PbHgCu2Se2Te2 (C2) was studied in DFT (PBEsol), where its volume equals 27.6 Å3/atom.

AlPdLu (Pnma) was studied in DFT (PBEsol), where its volume equals 18.5 Å3/atom.

Within EAM (force field), Ni5Fe (P4/mmm) (+2% biaxial strain in the (001) plane) is found to have a volume of 10.8 Å3/atom.

Within r2SCAN meta-GGA, stannite ZnCu2SiTe4 (I-42m) (+2.4% biaxial strain in the (001) plane) is found to have a volume of 27.1 Å3/atom.